Simulation summary

rhombohedral PbBi2HgTe4 (R-3m) was studied in r2SCAN+rVV10, where its formation energy equals -0.25 eV per atom.